DFT results

crystal	symmetry	lab value	theory	result
K₄W₂OCl₁₀	I4/mmm	-	r2SCAN+U+rVV10	ρ 3.40 g/cm³; energy above the convex hull of competing phases -20 meV per atom
Fe2Ga3Al5	R-3m	-	DFT-r2SCAN	ρ 4.41 g/cm³; energy above the convex hull of competing phases 117 meV per atom; cohesive energy per atom 3.63 eV atom⁻¹; electronic DOS g(E_F) 0.27 per eV per atom
tricobalt boride	I4̄	Co3B (orthorhombic, Pnma): density 8.13 g/cm³ (theoretical density)	DFT-r2SCAN	ρ 8.49 g/cm³; energy above the convex hull of competing phases 38 meV per atom; cohesive energy per atom 5.20 eV atom⁻¹; electronic DOS g(E_F) 0.72 per eV per atom
ScHf₇NiPd₉Sn₈	R3m	-	DFT-r2SCAN	ρ 10.44 g/cm³; energy above the convex hull of competing phases 70 meV per atom; cohesive energy per atom 5.18 eV atom⁻¹; electronic DOS g(E_F) 0.43 per eV per atom
MgCd₂FeSn₂O₈	P222₁	-	r2SCAN+U	ρ 6.19 g/cm³; energy above the convex hull of competing phases -6 meV per atom
Ni₃Ga₂As	P6̄m2	-	DFT-r2SCAN	ρ 7.76 g/cm³; energy above the convex hull of competing phases 27 meV per atom; cohesive energy per atom 4.10 eV atom⁻¹; electronic DOS g(E_F) 0.41 per eV per atom
Mo4Si	Pnnm	-	DFT-r2SCAN	ρ 9.14 g/cm³; energy above the convex hull of competing phases 168 meV per atom; cohesive energy per atom 5.53 eV atom⁻¹; electronic DOS g(E_F) 0.61 per eV per atom
InNbRuS₅	Pm	-	r2SCAN+rVV10	ρ 4.90 g/cm³; energy above the convex hull of competing phases 82 meV per atom; cohesive energy per atom 4.81 eV atom⁻¹
NiIn₂GeO₆	Pna2₁	-	r2SCAN+U	ρ 6.30 g/cm³; energy above the convex hull of competing phases 94 meV per atom
Nb₃Ag₅	P1̄	-	DFT-r2SCAN	ρ 9.67 g/cm³; energy above the convex hull of competing phases 21 meV per atom; cohesive energy per atom 4.18 eV atom⁻¹; electronic DOS g(E_F) 0.65 per eV per atom
Cu3Ga2Sb3	P1	-	r2SCAN+rVV10	ρ 6.51 g/cm³; energy above the convex hull of competing phases 201 meV per atom; cohesive energy per atom 3.26 eV atom⁻¹; electronic DOS g(E_F) 0.16 per eV per atom
LiHgAs	Pnma	-	r2SCAN+rVV10	ρ 7.60 g/cm³; cohesive energy per atom 2.09 eV atom⁻¹; electronic DOS g(E_F) 0.065 per eV per atom